Simulation summary

Task: estimate the r²SCAN result for Sc5Mg2Rh2Ga in P4/mbm.
Answer: average Bader charge of Sc 1.37 e, average Bader charge of Mg 0.58 e, average Bader charge of Rh -2.93 e and average Bader charge of Ga -2.15 e

Q: What does r²SCAN give for tetragonal Nb<sub>4</sub>FeSi in P4/mcc?
A: The average Bader charge of Nb is 0.59 e, the average Bader charge of Fe is -1.13 e and the average Bader charge of Si is -1.24 e.

Task: estimate the r²SCAN+rVV10 result for monoclinic Ac<sub>2</sub>HgS<sub>4</sub> in C2/m.
Answer: average Bader charge of Hg 0.51 e, average Bader charge of Ac 2.11 e and average Bader charge of S -1.18 e

Q: What does r²SCAN give for tetragonal Pd<sub>7</sub>ZnSb<sub>2</sub> in I4/mmm?
A: The average Bader charge of Pd is -0.25 e, the average Bader charge of Zn is 0.56 e and the average Bader charge of Sb is 0.61 e.

Q: What does r²SCAN give for orthorhombic Pt<sub>6</sub>B in Fddd?
A: The average Bader charge of Pt is -0.11 e and the average Bader charge of B is 0.64 e.

Task: estimate the r²SCAN result for cubic SrAg<sub>4</sub>F<sub>12</sub> in Im-3m.
Answer: average Bader charge of Ag 1.44 e, average Bader charge of Sr 1.76 e and average Bader charge of F -0.63 e

Q: What does r²SCAN give for rhombohedral Sc<sub>4</sub>Co<sub>2</sub>Ir in R-3m?
A: The average Bader charge of Sc is 1.40 e, the average Bader charge of Co is -1.71 e and the average Bader charge of Ir is -2.17 e.

Task: estimate the r²SCAN result for monoclinic VWP<sub>4</sub> in Cm.
Answer: average Bader charge of V 1.23 e, average Bader charge of W 1.06 e and average Bader charge of P -0.57 e

Q: What does r²SCAN give for orthorhombic TiNb<sub>2</sub>Sb in Ama2?
A: The average Bader charge of Ti is 1.01 e, the average Bader charge of Nb is 0.16 e and the average Bader charge of Sb is -1.34 e.

Task: estimate the r²SCAN result for Y4Ga3Al in Pmm2.
Answer: average Bader charge of Y 1.55 e, average Bader charge of Ga -1.78 e and average Bader charge of Al -0.87 e

Task: estimate the r²SCAN result for monoclinic KRhP<sub>4</sub>O<sub>12</sub> in C2/m.
Answer: average Bader charge of K 0.91 e, average Bader charge of Rh 1.57 e, average Bader charge of P 3.87 e and average Bader charge of O -1.50 e

Q: What does r²SCAN give for Zr10Ge6C in P-31m?
A: The average Bader charge of Zr is 1.29 e, the average Bader charge of Ge is -1.79 e and the average Bader charge of C is -2.10 e.